Computed values

Task: estimate the r²SCAN result for the (110) surface of Ba2SeTe (space group P4/mmm) (10.1 Å film).
Answer: IP 4.48 eV

Q: What does PBEsol give for Mg substituting for Ti in TiCoSi (space group P-62m) (11.1% Mg)?
A: The mean density of states in a window of roughly ±0.4 eV centred on E_F is 0.697 states/eV per atom.

Task: estimate the PET-MAD-S 1.6 (machine-learned potential) result for MgZr2N3 (space group Pnma, no. 62).
Answer: VRH shear modulus G 157.1 GPa, E_VRH 379.8 GPa, isotropic Poisson ratio (VRH) 0.209, speed of sound (longitudinal, polycrystalline) 8.473 km s⁻¹, aggregate shear-wave velocity V_S 5.141 km s⁻¹ and Debye temperature derived from elastic moduli 747.5 K

Task: estimate the BEEF-vdW result for ZrPd2Sb (space group P63/mmc).
Answer: mean density of states in a window of roughly ±0.2 eV centred on E_F 0.622 states/eV per atom